Calculated properties

fluorinated (-111)-oriented slab of monoclinic ZrO2 with 18.0 × 10¹⁴ fluorine atoms per cm², reaction Zr* + 4 F* + Hacac(g) → Zr vacancy + ZrF3(acac)(g) + HF(g) at a top Zr atom (originally bonded to already come out onto the surface, 6.4 Å from its site, and has 6 F), rebuilt surface geometry, in-plane cell area 1.33 nm² by r²SCAN+rVV10 (remark: this method missed its lab check on which materials etch; the surface has many rebuilt forms, and lower ones may exist; the surface is metastable, as it has a lower form) → overall reaction energy, normalised to the number of atoms removed 2.30 eV
HfF4 surface with (100) orientation, reaction Hf* + 4 F* + 2 Hacac(g) → Hf vacancy + HfF2(acac)2(g) + 2 HF(g) at a top Hf atom (originally bonded to 6 F), surface unit cell of 1.52 nm² by rev-vdW-DF2//r²SCAN+rVV10 (remark: r2SCAN+rVV10 missed its lab check on which materials etch) → overall reaction energy, normalised to the number of atoms removed 2.34 eV
LaF3 surface with (0001) orientation, reaction La* + 3 F* + 2 PMe3(g) → La vacancy + LaF3(PMe3)2(g) at a top La atom (originally bonded to 9 F), surface unit cell of 1.33 nm² by rev-vdW-DF2//r²SCAN+rVV10 (remark: not checked against measurements) → overall reaction energy, normalised to the number of atoms removed 3.87 eV
NiCl2 surface with (10-14) orientation, reaction Ni* + 2 Cl* + HI(g) → Ni vacancy + NiClI(g) + HCl(g) at a top Ni atom (originally bonded to 5 Cl), surface unit cell of 1.44 nm² by RPBE//r²SCAN+rVV10 (remark: r2SCAN+rVV10 missed its lab check on which materials etch) → overall reaction energy, normalised to the number of atoms removed 1.11 eV
In2O3 in its bulk form (Ia-3), etch reaction 1/2 In2O3(s) + 3 HCl(g) + DME(g) → InCl3(DME)(g) + 1.5 H2O(g) (DME = 1,2-dimethoxyethane) by RPBE//r²SCAN+rVV10 (remark: only r2SCAN+rVV10 has a lab check's verdict; the last uptake includes an O atom's return to its site) → overall reaction energy, normalised to the number of atoms removed -1.66 eV
F-covered amorphous HfO2 (6.7 F atoms/nm²), reaction Hf* + 4 F* + Ga(NMe2)3(g) → Hf vacancy + HfF3(NMe2)(g) + GaF(NMe2)2(g) at a top Hf atom (originally bonded to 5 F and 1 O), surface unit cell of 1.19 nm² by HSE06-D3(BJ)//r²SCAN+rVV10 (remark: r2SCAN+rVV10 missed its lab check on which materials etch; one patch of a glass that a learned potential made; the surface is metastable, as it has a lower form) → overall reaction energy, normalised to the number of atoms removed 4.34 eV
F-covered amorphous Al2O3 (7.2 F atoms/nm²), reaction Al* + 3 F* + 3 Sn(acac)2(g) → Al vacancy + Al(acac)3(g) + 3 SnF(acac)(g) at a top Al atom (originally bonded to 2 O and 2 F), surface unit cell of 1.11 nm² by r²SCAN+rVV10 (remark: this method missed its lab check on which materials etch; one patch of a glass that a learned potential made; the surface is metastable, as it has a lower form) → overall reaction energy, normalised to the number of atoms removed 1.42 eV
β-ZrF4(100), reaction Zr* + 4 F* + C2H6(g) → Zr vacancy + ZrF3(C2H5)(g) + HF(g) at a top Zr atom (originally bonded to 6 F), 1.54 nm² cell by rev-vdW-DF2//r²SCAN+rVV10 (remark: r2SCAN+rVV10 missed its lab check on which materials etch) → overall reaction energy, normalised to the number of atoms removed 4.95 eV
a-HfF4, reaction Hf* + 4 F* + CH3OH(g) → Hf vacancy + HfF3(OCH3)(g) + HF(g) at a top Hf atom (originally bonded to 6 F), surface unit cell of 1.39 nm² by HSE06-D3(BJ)//r²SCAN+rVV10 (remark: r2SCAN+rVV10 missed its lab check on which materials etch; one site of one small amorphous model) → overall reaction energy, normalised to the number of atoms removed 3.04 eV
bixbyite-structure Y2O3(111) fluorinated to 3.1 F per nm², reaction Y* + 3 F* + 2 Al(CH3)3(g) → Y vacancy + YF(CH3)2(g) + 2 AlF(CH3)2(g) at a top Y atom (originally bonded to 3 O and 3 F), surface unit cell of 1.94 nm² by ωB97M-V//r²SCAN+rVV10 (remark: r2SCAN+rVV10 missed its lab check on which materials etch) → overall reaction energy, normalised to the number of atoms removed 10.20 eV
bulk ZnCl2 (Pna21), etch reaction ZnCl2(s) + N2H4(g) → ZnCl2(N2H4)(g) by HSE06-D3(BJ)//r²SCAN+rVV10 (remark: only r2SCAN+rVV10 has a lab check's verdict) → overall reaction energy, normalised to the number of atoms removed 0.60 eV
LiF surface with (100) orientation, reaction Li* + F* + Hhfac(g) → Li vacancy + Li(hfac)(g) + HF(g) at a top Li atom (originally bonded to 5 F), surface unit cell of 1.18 nm² by rev-vdW-DF2//r²SCAN+rVV10 (remark: r2SCAN+rVV10 missed its lab check on which materials etch) → overall reaction energy, normalised to the number of atoms removed 2.78 eV
AlF3 in its bulk form (R-3c), etch reaction AlF3(s) + HI(g) → AlF2I(g) + HF(g) by RPBE//r²SCAN+rVV10 (remark: only r2SCAN+rVV10 has a lab check's verdict) → overall reaction energy, normalised to the number of atoms removed 2.09 eV
SrF2 surface with (111) orientation, reaction Sr* + 2 F* + 2 Al(CH3)3(g) → Sr vacancy + Sr(CH3)2(g) + 2 AlF(CH3)2(g) at a top Sr atom (originally bonded to 7 F), surface unit cell of 1.29 nm² by r²SCAN+rVV10 (remark: this method missed its lab check on which materials etch) → overall reaction energy, normalised to the number of atoms removed 8.11 eV
bulk Cu (Fm-3m), etch reaction Cu(s) + 2 HCl(g) + N2H4(g) → CuCl2(N2H4)(g) + H2(g) by RPBE//r²SCAN+rVV10 (remark: only r2SCAN+rVV10 has a lab check's verdict) → overall reaction energy, normalised to the number of atoms removed 0.01 eV
bulk SnF4 (I4/mmm), etch reaction SnF4(s) + HNMe2(g) → SnF3(NMe2)(g) + HF(g) by HSE06-D3(BJ)//r²SCAN+rVV10 (remark: only r2SCAN+rVV10 has a lab check's verdict) → overall reaction energy, normalised to the number of atoms removed 1.99 eV